α-cristobalite SiO2(101) with 4.9 single silanols per nm², etch step (*O)2SiF2 + CF2(g) → (*O)SiF2-CF2-*O (CF2 inserting into the Si-O back bond; once the site has reacted with 1 HF), 1.63 nm² cell; ωB97M-V//r2SCAN+rVV10 with a CCSD(T) cluster correction (remark: not checked against measurements); adsorption energy before reaction (negative if bound): -0.34 eV; reaction energy (from the separated reactants to the product): -0.70 eV
H-passivated Si(100)-(2×1), each dimer atom bonded to one H, reaction Si-H* + MoO2Cl2 → Si-Cl* + MoHO2Cl (ligand's swap with surface hydrogen), surface supercell of 1.18 nm²; HSE06-D3(BJ)//r2SCAN+rVV10 (remark: not checked against measurements); adsorption energy before reaction (negative if bound): -0.64 eV; reaction energy (from the separated reactants to the separated products): 0.41 eV; reaction energy (from the separated reactants to the adsorbed products, before desorption): -0.26 eV; desorption energy of the gaseous product: 0.66 eV
H/Si0.5Ge0.5(100)-(2×1) at a coverage of one H on each dimer atom, etch step (*Si)2Ge(OH)2 + H2O(g) → (*Si)Ge(OH)3 + *SiH (H2O breaking the Ge-Si back bond; once the site has reacted with 1 H2O), Ge site with initial bond lengths Ge-O 1.79, 1.80 Å and Ge-Si 2.40, 2.41 Å, breaking the 2.41 Å bond, 1.22 nm² cell; r2SCAN+rVV10 (remark: not checked against measurements; one random arrangement of the alloy); adsorption energy before reaction (negative if bound): -0.52 eV; reaction energy (from the separated reactants to the product): -0.05 eV